First-principles data

an O vacancy with added 2 F near the interface of amorphous Al2O3 on amorphous InGaZnO4 (6.6 Å into the amorphous InGaZnO4 from interface 2) was studied in r²SCAN (remark: one site in one model; includes a wider rearrangement of the stack; not checked against measurements), where its −ΔE for the capture of 2 free F atoms, with q = 0 before and after capture equals 9.62 eV. Within HSE, an O vacancy with added 2 F near the interface of amorphous Al2O3 on amorphous In3GaZn2O8 (0.4 Å into the amorphous Al2O3 from interface 2) (remark: one site in one model; includes a wider rearrangement of the stack; not checked against measurements) is found to have a −ΔE for the capture of 2 free F atoms, with q = 0 before and after capture of 10.41 eV.